## hydrogen interstitial close to the amorphous HfO2/amorphous In3GaZn2O8 interface, 3.6 Å inside a-In3GaZn2O8 from interface 2, coordinated by 1 O (q = +1) or 1 In (q = -1), EF = EV of a-In3GaZn2O8, H2 molecule reference
HSE06 results
remark: one site in one model; not checked against measurements
formation energy (charge +1): -2.78 eV
formation energy (charge -1): 3.99 eV

## H adatom on Cp-covered Ru(0001) (1.3 Cp nm⁻²), cell cross-section 1.59 nm^2
RPBE//rev-vdW-DF2 results
remark: the same calculation in rev-vdW-DF2 missed its lab check on clean surfaces
formation energy (against H2(g)): -0.46 eV